formula  space group  system  functional  remark  result
bond scission of adsorbed SiHSi that gives SiH* and Si* on rhodium (100)  -  -  harmonic transition-state theory on rev-vdW-DF2  this method missed its lab check on barriers  log10(k_rev/s⁻¹) at 300 °C, per site at unit coverages 2.5
monoclinic HfO2  -  Zr-Zr pair (ZrHf–ZrHf), N↑ − N↓ equivalent to 0 μB at q = 0 and 1 μB at q = -1  r²SCAN + one-dimensional multiphonon theory with HSE06 coupling  one charge would lose its carrier to a band; from an extrapolated curve; such values missed their lab check badly, and real capture can be far faster  electron capture cross-section σn at 300 K via direct multiphonon emission, defect charge q = 0 before capture 8.7e-17 cm²
gas-phase oxidative addition Rh(C2H4)Cp + HF → RhH(C2H4)CpF  -  -  transition-state theory with Eckart tunneling on ωB97M-V//ωB97X-D3(BJ)  this method missed its lab check on rates; may be far slower at low pressure  log₁₀ of the rate coefficient in cm³ molecule⁻¹ s⁻¹ at 100 °C in the high-pressure limit -16.4; log₁₀ of the rate coefficient in cm³ molecule⁻¹ s⁻¹ at 200 °C in the high-pressure limit -15.8; log₁₀ of the rate coefficient in cm³ molecule⁻¹ s⁻¹ at 300 °C in the high-pressure limit -15.3; log₁₀ of the rate coefficient in cm³ molecule⁻¹ s⁻¹ at 400 °C in the high-pressure limit -14.9
Cu  Fm-3m, #225  Mg randomly substituted for Cu, N_defects/N_sites = 5.8/100, static ions, directional average  r²SCAN + Kubo-Greenwood on PBEsol geometries  -  ρ0 3.4 μΩ cm; residual resistivity per unit defect concentration 0.59 μΩ cm per % of sites
TaN  P-62m  ε-phase structure, in tension along [10-10], other stresses relaxed  r²SCAN  -  smallest Christoffel matrix eigenvalue ρv² over all directions at 17.5% tensile strain 39.9 GPa
V_Ga near the SiO2/GaN(1-100) interface  -  3.4 Å into the GaN from interface 2, at a site bonded to 4 N, Fermi level at the VBM of GaN, against α-Ga  HSE06  one site in one model; a hybrid's energy for a metal is a doubtful reference; not checked against measurements  defect formation energy E_f for q = 0 7.86 eV; defect formation energy E_f for q = -1 9.38 eV; defect formation energy E_f for q = -2 11.28 eV; defect formation energy E_f for q = -3 13.83 eV
exchange reaction WOF4(g) + Ga(CH3)3(g) → WO(CH3)F3(g) + Ga(CH3)2F(g)  -  -  ωB97X-D3(BJ)  -  entropy of activation at 298 K and 1 bar (singlet pathway, from separated reactants) -171.7 J/(mol K); ΔZPE‡ (singlet, relative to separated reactants) 6.5 kJ mol⁻¹
H-decorated O vacancy close to the interface of Si4O5N2 on Si(001)  -  distance from interface 1 into the amorphous Si4O5N2: 0.6 Å  HISS  one site in one model; shallow levels aren't counted  energetically favored charge state with EF at the VBM of silicon 1 e; q(EF = EC), Si -1 e
the gas-phase protolysis Ru(C2H5)Cp(CO)2 + CH3CH2OH → Ru(CH3CH2O)(C2H5)(CO)2 + CpH  -  -  ωB97X-D3(BJ)  -  change in entropy from reactants to products at 298 K and 1 bar 17.7 J/(mol K); ΔZPE_rxn -4.6 kJ mol⁻¹
4H-SiC  -  substitutional Be on the Si site (BeSi), 4H polytype, charge 0, spin 1, on the hexagonal site of Si, about Cs symmetry, nucleus: C with 1 Be at 1.85 Å and 3 Si at 1.86 to 1.88 Å, 3.14 Å from the atom with the most spin  PBEsol on HSE06 geometries  -  isotropic ¹³C hyperfine coupling constant 9.53 MHz; dipolar ¹³C hyperfine coupling constant T (A∥ = a_iso + 2T) 6.31 MHz; Voronoi spin population of the atom 0.167 electrons
TiSi2  Cmcm, #63  Ag diffusing by the vacancy mechanism, replacing silicon, paired with a silicon vacancy, with a < c < b  RPBE on r²SCAN geometries  not checked against measurements; activation energies built on it missed their lab check  migration energy along [100] 0.69 eV; upper bound on the migration barrier within the (010) plane 0.72 eV; Em (3D), upper bound 2.10 eV; E_saddle,max (solute hops) − E_min (solute–vacancy pair) 0.65 eV
a-Al2O3 functionalized with OH at 7.2 groups/nm²  -  intact adsorbed (3-aminopropyl)triethoxysilane, at a coverage of 0.45/nm²  r²SCAN on r²SCAN+rVV10 geometries  one small patch, and a learned potential made the glass; the surface is metastable, as it has a lower form  ΔVL on adsorption with respect to the adsorbate-free substrate -0.53 eV
amorphous Y2Si2O7  -  reaction Si-O + HF → Si-F + H-O of one molecule with one Si-O bond, at the bond with the lowest transition state found  rev-vdW-DF2 on r²SCAN+rVV10 geometries  barely checked against measurements; a learned potential made the glass; probably about 0.2 eV too low, to judge by coupled cluster on molecules; the search is unsure in glasses with a metal; the molecule may have easier ways to react; the attacked bond doesn't fully break; includes the molecule's move from another atom, where it may react more easily  ETS − E(lowest state of the molecule beside the bond) 0.26 eV
bare NiSi(010), in the setting Pnma, whose b is the shortest axis  -  C atom (bonded to 3 H and Al) of intact adsorbed AlMe2(OiPr), coverage 0.44 per nm²  r²SCAN ΔSCF on r²SCAN+rVV10 geometries  its lab check passed, but had no case like this; the thin slab distorts; the surface is metastable, as it has a lower form; at best metastable, as a reacted form is lower  C 1s BE (vs. EF, one-point calibration to experiment) 283.43 eV
GaP  F-43m, #216  Zn_Ga substitutional defect in the Ga core of a pure-edge Lomer dislocation, Burgers vector 1/2⟨110⟩, line along ⟨110⟩, glide plane (001), core structure: 5/7 ring, one defect per 15.4 Å of line  HSE06 on r²SCAN geometries  the same calculation in r2SCAN missed its lab check in Si; may be much too strong, as the cell's other dislocations add to the shear; includes the potential of a charged line, which depends on the cell; the crystal between the cell's cores is strongly sheared  Eb to the dislocation (Eb > 0 attractive), EF − E_VBM = 0.5 eV 0.61 eV; Eb to the dislocation (Eb > 0 attractive), EF − E_VBM = 1.59 eV 0.07 eV
gas-phase dissociation Se(NEt2)(OH)⁻ → Se(NEt2) + OH⁻  -  -  ωB97M-V//ωB97X-D3(BJ)  not checked against measurements  ΔE_diss(0 K) 1.10 eV
amorphous In-Ga oxide (In:Ga = 3:1)  -  O atom (bonded to 2 In and 1 Ga at 1.88 to 2.13 Å), defect-free, quenched sample 8  r²SCAN  such values missed their lab check; a learned potential made the glass  ¹⁷O quadrupole coupling C_Q (eQV_zz/h) 3.49 MHz; ηQ 0.73
the gas-phase protolysis Rh(CH2CHCH2)(CO)2 + CH3CH2OH → Rh(CH3CH2O)(CO)2 + CH3CHCH2  -  -  PW6B95-D3(BJ)//ωB97X-D3(BJ)  the same calculation in ωB97M-V missed its lab check on transition metals' reaction enthalpies  298 K reaction enthalpy 78.0 kJ mol⁻¹
AlI3 adsorbed on Al-terminated NiAl(100)  -  -  RPBE//rev-vdW-DF2  the same calculation in rev-vdW-DF2 missed its lab check; some starts fell apart, so it may be short-lived  surface binding energy of the adsorbate, Eb (negative if bound) -1.82 eV; formation energy relative to Al(s), HI(g) and H2(g) -4.50 eV
vacuum-separated ZrO2 (100) slab containing 8 cation planes and constructed from the tetragonal structure (space group P42/nmc)  -  top and bottom surfaces each with 3 additional O bonded as peroxide per 37 Å² in-plane cell, indices in the 3.6 × 3.6 × 5.2 Å basis  r²SCAN+rVV10  not checked against measurements; it may have no barrier to the lower form; only metastable  mean cation Bader charge QB in cation layer 1 from the higher-vacuum-level side 2.62 e; mean cation Bader charge QB in cation layer 2 from the higher-vacuum-level side 2.70 e; mean cation Bader charge QB in cation layer 3 from the higher-vacuum-level side 2.69 e; mean cation Bader charge QB in cation layer 4 from the higher-vacuum-level side 2.69 e; mean cation Bader charge QB in cation layer 5 from the higher-vacuum-level side 2.69 e; mean cation Bader charge QB in cation layer 6 from the higher-vacuum-level side 2.70 e
sinoite (Si2N2O)  -  substitutional Mn on the Si site (MnSi), charge -2, spin 5/2, about C1 symmetry, nucleus: N with 2 Si at 1.64 Å and 1 Mn at 2.02 Å, 2.02 Å from the atom with the most spin  HSE06  -  ¹⁴N A-tensor eigenvalue of smallest magnitude 0.75 MHz; intermediate-magnitude principal value of the ¹⁴N hyperfine tensor 1.06 MHz; ¹⁴N HFC tensor principal value of greatest magnitude 2.20 MHz; part of the ¹⁴N hyperfine constant a_iso due to core-electron spin polarization -0.28 MHz
gaseous Mo(CH3C(O)O)Cl4  -  -  ωB97M-V//ωB97X-V  -  spin multiplicity of the ground state 2
anatase TiO2:Bi,Ta (1 Bi and 1 Ta at Ti sites, 16-formula-unit cell)  -  lowest-energy configuration found, relaxed to zero stress, space group P1, parent anatase axes with a ≤ b, single domain at 0 K and constant strain  r²SCAN+rVV10 with PBEsol's Born charges and ε∞  this method missed its lab check; seems to include a switch that may be irreversible; the cell is polar, so this may be a frozen ferroelectric's response  dielectric constant along b between fields of ±1 MV/cm 82.1; ΔPb at 1 MV/cm (stiffer polarity) 4.85 μC/cm2; ESD at 1 MV/cm along b (stiffer bias polarity) 2.40 J/cm³; ΔPb from 0 to 1 MV/cm (E ∥ b, softer sense) 9.51 μC/cm2; energy stored per unit volume in a 1 MV/cm field along the softer of the ±b directions 3.04 J/cm³
w-AlN  -  substitutional Mo on the Al site (MoAl), charge 0, spin 1/2, about Cs symmetry, nucleus: Al with 4 N at 1.86 to 1.90 Å, 3.23 Å from the atom with the most spin, mean of 2 alike  HSE06  the ground state is unsure; the isotropic part lacks core polarization  ²⁷Al isotropic hyperfine coupling constant 6.89 MHz; ²⁷Al dipolar hyperfine coupling b (A∥ = a_iso + 2b) 1.02 MHz